First-principles data

Compound	Symmetry	Case	Functional	Remark	Result
Mg2SSe	P3m1	-	PET-OMAD-S (machine-learned potential)	-	volume 24.3 Å3/atom
Ni<sub>2</sub>Al	No. 164	+1.5% uniaxial strain along [11-20]	r²SCAN+rVV10	-	volume 11.1 Å3/atom
HfZrN2	P4/mmm	at 9 GPa	PBEsol	-	volume 11.2 Å3/atom
SnGeSiN<sub>4</sub>	No. 6	+3.6% shear strain between [010] and [001]	HSE06@PBE	-	calculated smallest direct gap 2.899 eV
InSn<sub>3</sub>	No. 225	-	r2SCAN	-	volume 27.1 Å3/atom
MgCd<sub>2</sub>SeTe<sub>2</sub>	No. 8	-	MACE-MPA-0+D3(BJ) (machine-learned potential)	-	volume 32.1 Å3/atom
Mg<sub>3</sub>ZnO<sub>4</sub>	No. 47	-3% uniaxial strain along [100]	PBEsol	-	d<sub>max</sub> from Zn to its first coordination shell 2.133 Å; average Poisson strain 0.676 %
hexagonal ZnS	-	-	PBE+D3(BJ)	doubtful: it includes the strain energy of another functional's geometry	energy per atom referenced to the P3m1 structure 2.86 meV atom⁻¹
VW	No. 65	-	PBEsol	-	average DOS within approximately ±0.2 eV of the Fermi level 0.877 states/eV per atom; mean Fermi speed 5.058 10⁵ m/s
Au<sub>2</sub>In<sub>3</sub>Sb	No. 160	+2% biaxial strain in the (0001) plane	LDA	-	average DOS within approximately ±0.2 eV of the Fermi level 0.386 states/eV per atom
Nb<sub>2</sub>Ti<sub>2</sub>CN<sub>3</sub>	No. 65	-1.5% uniaxial strain along [001]	PBE	-	average DOS within approximately ±0.2 eV of the Fermi level 0.400 states/eV per atom; strain energy per atom 2.939 meV atom⁻¹; σ (uniaxial, tension positive) -5.889 GPa
ilmenite-type LiNbO<sub>3</sub>	-	-	PBE	-	energy per atom referenced to the R-3c structure -9.46 meV atom⁻¹